PBEsol on r2SCAN geometries predicts that an extra Sn atom in amorphous W4N (relaxed from the largest voids, mean over sites) (remark: not checked against measurements; a learned potential made the glass) has an incorporation energy with respect to bulk Sn of 1.92 eV.
DD-r2SCAN predicts that a complex of F incorporated on the O sublattice and N incorporated on the O sublattice in monoclinic zirconia [P2_1/c] (in its lowest form at each charge) (remark: not checked against measurements) has a relaxation volume in charge state 0 of 2.4 Å^3, a biaxial strain coefficient of the formation energy, (001) plane, tensile strain positive, charge state q = 0 of -35 meV/% and a dE_f/dε (uniaxial stress ∥ [100], tensile ε > 0, q = 0) of -27 meV/%.
r2SCAN-D4//ωB97X-D3(BJ) gives gaseous InMe(OH)2 (name: dihydroxo(methyl)indium) (remark: not checked against measurements) an adiabatic ionization energy of 9.17 eV, an adiabatic electron affinity (EA_a) of 0.88 eV and a first VDE of the corresponding monoanion of 1.70 eV.
transition-state theory with Eckart tunneling on PW6B95-D3(BJ)//ωB97X-D3(BJ) gives the gas-phase reaction Si(OCH3)3(CH2CH2CH3) + SiH3OH → Si(OCH3)2(OSiH3)(CH2CH2CH3) + CH3OH (second reactant: a molecular model of a lone silanol, in its smallest model; surface modeled: silica) (remark: not checked against measurements) a common logarithm of the high-pressure limiting rate coefficient in cm³ molecule⁻¹ s⁻¹ at 100 °C of -26.9, a common logarithm of the high-pressure limiting rate coefficient in cm³ molecule⁻¹ s⁻¹ at 200 °C of -24.6, a common logarithm of the high-pressure limiting rate coefficient in cm³ molecule⁻¹ s⁻¹ at 300 °C of -23.1 and a common logarithm of the high-pressure limiting rate coefficient in cm³ molecule⁻¹ s⁻¹ at 400 °C of -22.0.
HSE06 ΔSCF on r2SCAN+rVV10 geometries gives a C atom (in C5H9N2, which has no bond to the surface; bonded to H and 2 N) of reacted 1,3-dimethylimidazol-2-ylidene (turned into C5H9N2 (with H from the slab, with no bond to the surface)) on H:Si0.5Ge0.5(100)-(2×1) with both atoms of every dimer singly H-terminated (coverage 0.82 per nm²) (remark: one random arrangement of the alloy; other products may be lower; a charge-transfer final state, so the main line may lie higher) a BE(C 1s) relative to E_vac of the surface prior to adsorption (single-line experimental calibration) of 291.25 eV.
vdW-DF2 gives NiCp2 adsorbed on Ru(0001), with a full layer of H in fcc hollows (coverage 0.99 per nm², intact) (remark: not checked against measurements) a ΔE_ads (negative means binding) of -0.59 eV.
HSE06-D3(BJ)//r2SCAN+rVV10 predicts that the reaction O-H* + GeH4 → O-GeH3* + H2 on amorphous Si2N2O functionalized with NH2 at 1.7/nm², OH at 3.4/nm² and NH at 3.4/nm² (1.18 nm² cell) (remark: not checked against measurements; its edge-sharing tetrahedra may be unusually reactive; one patch of a glass that a learned potential made; the slab has a lower form) has an energy of the adsorbed products relative to the separated reactants of -0.24 eV, an overall reaction energy, separated reactants to separated products of -0.16 eV and a byproduct desorption energy, E_des of 0.08 eV.
scalar-relativistic Hartree-Fock gives a neutral H atom interacting with a neutral Cr atom in vacuum (lowest electronic state found, relative to the separate atoms) (remark: not checked against measurements) a V(r = 0.6 Å) of 38.44 eV, a V(r = 0.7 Å) of 23.50 eV, a V(r = 0.8 Å) of 14.93 eV, a V(r = 0.9 Å) of 9.292 eV, a V(r = 1 Å) of 5.534 eV and a V(r = 1.1 Å) of 3.004 eV.
HSE06 on r2SCAN geometries gives an In atom (bonded to 6 O; 3.64 Å from the defect) at an O vacancy (charge +2; the missing O was bonded to 2 In, 1 Ga and 1 Zn; nearest metals In at 2.3 Å, In at 2.3 Å, Zn at 2.5 Å, Ga at 2.9 Å and Ga at 3.2 Å) in glassy InGaZnO4 (remark: such values missed their lab check, which had only other elements; a learned potential made the glass) an indium-115 quadrupolar coupling C_Q of 85 MHz.
RPBE//rev-vdW-DF2 gives the reaction Ir(C2H4)(Cp)* → Ir(C2H4)* + (Cp)* on Si-terminated IrSi(011) (axes b < a < c) an activation energy from the adsorbed reactant of 0.55 eV.
scalar-relativistic r2SCAN gives a neutral Sc atom interacting with a neutral Ni atom in vacuum (lowest electronic state found, relative to the separate atoms) (remark: not checked against measurements) a V(r = 1.1 Å) of 34.20 eV, a V(r = 1.2 Å) of 18.79 eV, a V(r = 1.3 Å) of 9.542 eV, a V(r = 1.4 Å) of 4.068 eV, a V(r = 1.5 Å) of 0.866 eV and a V(r = 1.6 Å) of -0.961 eV.
HSE06 ΔSCF on r2SCAN geometries predicts that the O atom (of those within 4 Å) whose 1s level changes most at interstitial H (charge -1) in amorphous phase of In-Ga-Zn-O with 1:1:2 cation stoichiometry (remark: not checked against measurements; a learned potential made the glass; without the cell's charged background, about 0.2 eV higher per unit of positive charge; some sites include a lasting rearrangement of the glass; most sites probably have a lower form) has a mean O 1s binding energy of 21 sites minus that of all O atoms in the defect-free film of -0.17 eV, a lowest O 1s core-level shift among 21 sites, relative to the mean O 1s binding energy of the defect-free film of -0.77 eV, an O 1s binding energy minus its mean over O atoms in the defect-free film, highest of 21 sites of 0.47 eV, a relative O 1s binding energy (O mean in the defect-free film set to zero), mean across the 5 sites with 2 In + 2 Zn coordination of -0.26 eV and a mean O 1s core-level binding-energy shift over the 4 sites bonded to 1 In, 1 Ga and 2 Zn (relative to the O mean in the defect-free film) of 0.14 eV.